Relaxed structures from a DFT study of the reaction CH3OH* → CH2OH* + H* on Rh(211) precovered with 1.7 hfac per nm²

They can include metastable forms and reference structures, such as a clean host or a free molecule. Learned potentials proposed many of the starting structures, and made any amorphous part.

A slab (C15F18H3O6Rh120), relaxed in rev-vdW-DF2 with the first 60 atoms held:
162
Lattice="13.4753 0 0 -2.6951 13.2031 0 0 0 27.5" pbc="T T F"
Rh 6.738 0 6
Rh -0.27 1.32 6
Rh 6.199 2.641 6
Rh -0.808 3.961 6
Rh 5.66 5.281 6
Rh -1.347 6.601 6
Rh 5.121 7.922 6
Rh -1.887 9.242 6
Rh 4.582 10.562 6
Rh -2.426 11.883 6
Rh 2.156 0.44 6.778
Rh 8.624 1.76 6.778
Rh 1.617 3.081 6.778
Rh 8.085 4.401 6.778
Rh 1.078 5.721 6.778
Rh 7.546 7.042 6.778
Rh 0.539 8.362 6.778
Rh 7.007 9.682 6.778
Rh 0 11.002 6.778
Rh 6.468 12.323 6.778
Rh 11.05 0.88 7.556
Rh 4.043 2.2 7.556
Rh 10.511 3.521 7.556
Rh 3.504 4.841 7.556
Rh 9.972 6.161 7.556
Rh 2.965 7.482 7.556
Rh 9.433 8.802 7.556
Rh 2.426 10.122 7.556
Rh 8.894 11.443 7.556
Rh 1.887 12.763 7.556
Rh 0 0 8.334
Rh 6.468 1.32 8.334
Rh -0.539 2.641 8.334
Rh 5.929 3.961 8.334
Rh -1.078 5.281 8.334
Rh 5.39 6.601 8.334
Rh -1.617 7.922 8.334
Rh 4.851 9.242 8.334
Rh -2.156 10.562 8.334
Rh 4.312 11.883 8.334
Rh 8.894 0.44 9.112
Rh 1.887 1.76 9.112
Rh 8.355 3.081 9.112
Rh 1.347 4.401 9.112
Rh 7.816 5.721 9.112
Rh 0.808 7.042 9.112
Rh 7.277 8.362 9.112
Rh 0.27 9.682 9.112
Rh 6.738 11.002 9.112
Rh -0.269 12.323 9.112
Rh 4.312 0.88 9.89
Rh 10.78 2.2 9.89
Rh 3.773 3.521 9.89
Rh 10.241 4.841 9.89
Rh 3.234 6.161 9.89
Rh 9.702 7.482 9.89
Rh 2.695 8.802 9.89
Rh 9.163 10.122 9.89
Rh 2.156 11.443 9.89
Rh 8.624 12.763 9.89
Rh 6.171 2.633 10.649
Rh 5.639 5.282 10.646
Rh 13.195 1.313 10.655
Rh 12.652 3.956 10.654
Rh 12.106 6.599 10.653
Rh 5.101 7.924 10.652
Rh 11.568 9.241 10.652
Rh 4.562 10.562 10.654
Rh 11.032 11.878 10.657
Rh 4.021 13.196 10.65
Rh 2.138 0.421 11.428
Rh 8.599 1.756 11.399
Rh 1.605 3.064 11.39
Rh 8.053 4.393 11.398
Rh 1.056 5.72 11.397
Rh 7.526 7.038 11.385
Rh 0.504 8.366 11.428
Rh 6.98 9.687 11.398
Rh -0.024 10.993 11.419
Rh 6.449 12.322 11.39
Rh 11.058 0.892 12.184
Rh 4.046 2.204 12.226
Rh 10.514 3.522 12.201
Rh 3.505 4.841 12.177
Rh 9.971 6.135 12.213
Rh 2.967 7.49 12.204
Rh 9.427 8.803 12.185
Rh 2.415 10.108 12.234
Rh 8.897 11.475 12.221
Rh 1.869 12.757 12.187
Rh 0.015 -0.001 13.027
Rh 6.472 1.318 13.017
Rh -0.525 2.632 13.014
Rh 5.918 3.971 13.009
Rh -1.071 5.266 13.031
Rh 5.396 6.616 13.01
Rh 11.837 7.909 13.01
Rh 4.856 9.252 13.026
Rh 11.311 10.575 13.009
Rh 4.338 11.885 13.013
Rh 8.86 0.423 13.682
Rh 1.908 1.755 13.701
Rh 8.303 3.095 13.68
Rh 1.312 4.374 13.679
Rh 7.79 5.733 13.685
Rh 0.764 7.029 13.682
Rh 7.258 8.368 13.686
Rh 0.233 9.661 13.749
Rh 6.749 11.018 13.704
Rh -0.292 12.281 13.873
Rh 9.639 7.494 14.418
Rh 9.114 10.091 14.43
Rh 2.191 11.459 14.448
Rh 4.312 0.879 14.454
Rh 10.696 2.195 14.451
Rh 3.737 3.537 14.476
Rh 10.184 4.851 14.462
Rh 3.176 6.126 14.452
Rh 2.696 8.768 14.464
Rh 8.588 12.783 14.504
O -0.534 10.018 15.585
C -0.174 11.286 15.88
O 11.67 0.377 16.321
O 4.207 4.243 16.296
C 3.966 5.549 16.329
C 1.263 11.335 16.334
O 4.426 0.537 16.407
C 11.407 1.677 16.357
F 0.257 2.233 16.384
C 9.998 2.096 16.486
O 9.774 4.514 16.477
F 6.325 5.872 16.467
C 2.567 5.972 16.525
O 2.426 8.395 16.504
F 11.015 11.644 16.502
C 2.09 12.48 16.533
H 9.345 1.25 16.733
F 5.091 7.661 16.674
H 1.915 5.127 16.778
H 1.588 10.407 16.815
F 4.38 13.11 16.774
C 9.479 3.373 16.912
F 12.352 3.821 16.943
C 5.143 6.337 16.93
C 2.037 7.253 16.881
C -1.185 11.905 16.864
F 1.657 0.031 16.998
C 12.552 2.484 16.99
F -0.31 6.911 16.95
F 7.183 2.987 17.315
F 3.874 11.039 17.269
C 3.414 12.31 17.294
C 0.75 7.236 17.743
C 8.333 3.328 17.952
F -1.001 11.35 18.093
F 12.677 2.137 18.292
F 5.143 6.181 18.276
F 0.511 8.432 18.294
F 8.158 4.513 18.546
F 3.249 12.664 18.588
F 0.822 6.313 18.726
F 8.573 2.398 18.902
